According to r²SCAN, AlZn16Ca2 in R3m, no. 160 has a reflectance dip wavelength of 670 nm and a R_min at the reflectivity dip of 65 %. According to r²SCAN, Zr4ZnAl in I422 has a reflectance dip wavelength of 650 nm and a R_min at the reflectivity dip of 58 %. At the r2SCAN+rVV10 level, ZnN2H6Cl in C2/c, no. 15 shows a reflectance dip wavelength of 580 nm and a R_min at the reflectivity dip of 5 %. According to r²SCAN, La5Ge3P in P63/mcm has a reflectance dip wavelength of 740 nm and a R_min at the reflectivity dip of 40 %. According to r²SCAN, Al4GaCu3Ca2 in P-4m2, no. 115 has a reflectance dip wavelength of 420 nm and a R_min at the reflectivity dip of 47 %. At the r2SCAN+rVV10 level, BiAgCa in P-62m, no. 189 shows a reflectance dip wavelength of 430 nm and a R_min at the reflectivity dip of 49 %. At the r²SCAN level, NiCo5 in Cmmm, no. 65 shows a reflectance dip wavelength of 450 nm and a R_min at the reflectivity dip of 57 %. At the r²SCAN level, RhMg6Sb2 in P-62m, no. 189 shows a reflectance dip wavelength of 420 nm and a R_min at the reflectivity dip of 39 %. At the r2SCAN+rVV10 level, RhLaSr in P3m1, no. 156 shows a reflectance dip wavelength of 420 nm and a R_min at the reflectivity dip of 43 %. According to r²SCAN, InMg4Ba2Si3 in P-4m2, no. 115 has a reflectance dip wavelength of 650 nm and a R_min at the reflectivity dip of 39 %. According to r2SCAN+rVV10, AgNTe2 in Cmmm, no. 65 has a reflectance dip wavelength of 410 nm and a R_min at the reflectivity dip of 14 %. At the r²SCAN level, Sc2Ni3Si5 in Cmc21 shows a reflectance dip wavelength of 680 nm and a R_min at the reflectivity dip of 52 %. According to r²SCAN, NiLaP in P6_3/mmc, no. 194 has a reflectance dip wavelength of 700 nm and a R_min at the reflectivity dip of 35 %. According to r²SCAN, Ti4PdS8 in R-3m, no. 166 has a reflectance dip wavelength of 630 nm and a R_min at the reflectivity dip of 34 %. According to r²SCAN, Al5PdSr in P4/mmm, no. 123 has a reflectance dip wavelength of 720 nm and a R_min at the reflectivity dip of 58 %. At the r²SCAN level, AlY4Se3 in Pm-3m, no. 221 shows a reflectance dip wavelength of 560 nm and a R_min at the reflectivity dip of 31 %.